According to r2SCAN+SOC, the (100) surface of YbRu2Ge2 (I4/mmm) (10.5 Å film) (remark: doubtful: it includes the strain energy of another functional's geometry) has a specific surface energy of 1.92 J m-2. According to GGA-PBEsol, V3W (001) (#63) (8.5-Å-thick slab) has a workfunction of 4.86 eV.